With DFT (r2SCAN), we obtain for a Ga atom (bonded to 5 O; 3.93 Å from the defect) at an O vacancy (charge 0; the missing O was bonded to 2 In and 1 Ga; nearest metals In at 1.4 Å, Ga at 1.7 Å, In at 2.2 Å, Ga at 3.7 Å and Ga at 3.7 Å) in a-InGaZnO₄ (remark: such values missed their lab check; a learned potential made the glass) a quadrupole coupling C_Q of ⁷¹Ga of 15.0 MHz and a field-gradient asymmetry η of 0.07.